DFT results

Task: estimate the r2SCAN on HSE06 geometries result for Co on In's site in bixbyite In2O3 (space group Ia-3) (charge +1, spin 1/2, on the In site with 6 O at a mean 2.18 Å, about S6 symmetry, nucleus: In with 6 O at 2.11 to 2.22 Å, 3.82 Å from the atom with the most spin, mean of 6 alike) (remark: the isotropic part lacks core polarization).
Answer: isotropic ¹¹⁵In hyperfine coupling a 17.0 MHz and axial ¹¹⁵In hyperfine coupling b (A∥ = a + 2b) 1.04 MHz